## BeP in C2/m
r2SCAN results
average distance from the Be site to its 8 nearest neighbors: 2.460 Å